Computed values

According to r2SCAN meta-GGA, the (101̄4) surface plane of rhombohedral Ni₂FeSbO₆ (R3, no. 146) (remark: may be polar) has a surface energy of 1.47 J/m2.

At the r2SCAN meta-GGA level, cubic ordered BaHf₀.₅Ti₀.₅O₃ (Fm3̄m, no. 225) shows a bulk modulus of 176 GPa.

At the r2SCAN meta-GGA level, Ba3Lu4O9 (R3) shows a largest coupling of a longitudinal thickness vibration of 0.4 %, a largest longitudinal piezoelectric strain coefficient of 2.4 pC/N, a largest longitudinal piezoelectric stress coefficient of 0.58 C/m², a largest transverse coefficient e31,f of a clamped film of 0.41 C/m², a largest longitudinal piezoelectric voltage coefficient of 12.3 mV m/N and a largest harvesting figure e31,f²/ε of 1.0 GPa.

At the HSE06 hybrid DFT level, tetragonal BeCdSi₂P₄ (I4̄, no. 82) shows a calculated least direct gap of 2.07 eV, a calculated band gap with spin-orbit coupling of 2.01 eV, a density of 3.32 g/cm³ and an energy above competing phases of 51 meV/atom.

At the r2SCAN+rVV10 level, rhombohedral Pd₂Te₃ (R3̄m, no. 166) shows a density of 8.39 g/cm³, an energy above competing phases of 21 meV/atom, a cohesive energy of 3.62 eV/atom and a states at Fermi level of 0.35 per eV per atom.

According to r2SCAN+U, the (0001) surface plane of rhombohedral Li₂BiCo₃O₈ (R3̄m, no. 166) (non-spin-polarized) has an ionization energy of 4.53 eV.

According to r2SCAN meta-GGA, hexagonal RbScO₂ (P6₃/mmc, no. 194) has a highest vibration at Γ, without the longitudinal shift of 601 cm⁻¹, a strongest Raman line between 120 and 400 cm⁻¹ of 365 cm⁻¹, a scattering efficiency of the strongest Raman line between 120 and 400 cm⁻¹ of 90.8 10⁻⁹ per cm and steradian, a share of the strongest Raman line between 120 and 400 cm⁻¹ in the spectrum's area of 72 % and a scattering efficiency of all the Raman lines between 120 and 400 cm⁻¹, longitudinal ones aside of 100.2 10⁻⁹ per cm and steradian.

According to r2SCAN meta-GGA, tetragonal Pr₅GeSi₂ (I4/mcm, no. 140) has a density of 6.28 g/cm³, an energy above competing phases of 1 meV/atom and a states at Fermi level of 0.62 per eV per atom.

According to r2SCAN+rVV10, the (131) surface plane of monoclinic Sc₅Se₆ (C2/m, no. 12) has a surface energy of 0.66 J/m2.

At the HSE06 hybrid DFT level, orthorhombic Ag₃SbO₄ (C222₁, no. 20) shows a calculated least direct gap of 1.36 eV.

At the Boltzmann equation in r2SCAN+U level, triclinic Mg₂Co₃O₈ (P1̄, no. 2) shows a share of the lattice thermal conductivity that is tunnelling between modes at 300 K by the Boltzmann equation in r2SCAN+U of 2.00 % and a mean width of the phonons, as a share of their frequency, in r2SCAN+U at 300 K of 1.0 %.

According to r2SCAN's bands fitted to HSE06's (with spin-orbit coupling), orthorhombic AlSiCN (Pmn2₁, no. 31) (temperature: 600, bands: hse06, carriers: holes, doping: 19) has a band gap of the bands used, in HSE06 with spin-orbit coupling of 4.02 eV.

According to Boltzmann equation in r2SCAN+rVV10, tetragonal Ag₂ZnSiTe₄ (I4̄, no. 82) (temperature: 300) has a mean lattice thermal conductivity at 300 K by the Boltzmann equation in r2SCAN of 1.04 W/(m K), a lattice thermal conductivity in its worst direction at 300 K by the Boltzmann equation in r2SCAN of 0.99 W/(m K), a ratio of the best direction's lattice thermal conductivity to the worst's at 300 K by the Boltzmann equation in r2SCAN of 1.07, a mean width of the phonons, as a share of their frequency, at 300 K by the Boltzmann equation in r2SCAN of 3.86 % and a share of the lattice thermal conductivity that is tunnelling between modes at 300 K by the Boltzmann equation in r2SCAN of 8.89 %.

At the r2SCAN+rVV10 level, Ga2SnBi2 (I4/mmm) shows a volume of 25.8 Å³/atom.

At the r2SCAN meta-GGA level, tetragonal Sc₄TiN₅ (I4/mmm, no. 139) shows a resistivity at 300 K of a square wire 8 nm wide in r2SCAN, with any correction for spin-orbit coupling of 51.5 μΩ cm, a Drude lifetime of the electrons at 300 K in r2SCAN, with any correction for spin-orbit coupling of 12.5 fs, a phonon-limited resistivity at 77 K by Ziman's formula in r2SCAN, with any correction for spin-orbit coupling of 2.53 μΩ cm, a plasma energy in r2SCAN, with any correction for spin-orbit coupling of 3.57 eV, a rise of the phonon-limited resistivity with temperature at 300 K in r2SCAN, with any correction for spin-orbit coupling of 0.444 % per K and a ratio of the highest to the lowest resistivity by direction in r2SCAN, with any correction for spin-orbit coupling of 2.06.

At the r2SCAN meta-GGA level, MnFe14Al (Cmmm) shows a largest atomic moment of 3.13 μB, a magnetisation of 2.40 T, a size of the spin polarisation at Fermi level of 53 % and a lead of parallel spins over the best other order of 12 meV per magnetic atom.

According to r2SCAN+U, with HSE06's ε∞, AlTi2O5 (Cmcm) has a highest vibration at Γ, with the longitudinal shift of 891 cm⁻¹.

According to r2SCAN meta-GGA, rhombohedral TiVC₂ (R3̄m, no. 166) has an energy of formation of -0.74 eV/atom.

According to r2SCAN meta-GGA, LuGe2 (Cmcm) has a volume of 20.1 Å³/atom.

According to AMSET without the carriers' screening of phonons (r2SCAN's bands fitted to HSE06's, with spin-orbit coupling), monoclinic Sr₂La₂O₅ (C2/c, no. 15) (temperature: 600, bands: hse06, carriers: electrons, doping: 19) has a mobility of electrons at 600 K by AMSET of 5 cm²/(V s), a mobility of electrons at 600 K by AMSET along the second-best axis of 5 cm²/(V s), a share of polar phonons in the pure crystal's scattering of electrons at 600 K of 98 %, a rate at which polar phonons scatter electrons in the pure crystal at 600 K of 441.6 per ps, a mobility with 10¹⁹ electrons per cm³ at 600 K by AMSET of 5 cm²/(V s) and a conductivity with 10¹⁹ electrons per cm³ at 600 K by AMSET of 7 S/cm.

At the HSE06 with spin-orbit coupling where it matters, over all directions level, Ag2BeSnS4 (I-42m) shows a mean electron mass of 0.25 m_e.

At the r2SCAN meta-GGA level, PbTi2O6 (C2/m) shows a lattice thermal conductivity in its best direction at 300 K by the Boltzmann equation in r2SCAN of 7.16 W/(m K).

At the r2SCAN meta-GGA level, rhombohedral MoBe₃ (R3̄m, no. 166) shows a spin polarisation of the current, negative for the minority spin of 0.00 %, a lowest plasma frequency of any direction of 3.21 eV, a highest plasma frequency of any direction of 4.00 eV, a resistivity times mean free path of 19.4 10⁻¹⁶ Ω m², a resistivity times mean free path, along the best axis of 17.5 10⁻¹⁶ Ω m² and a resistivity times mean free path, along the worst axis of 24.8 10⁻¹⁶ Ω m².

According to Slack's formula on r2SCAN's elastic constants, pyrite-type ZnSe₂ has a lattice thermal conductivity at 300 K by Slack's formula of 2.5 W/(m K).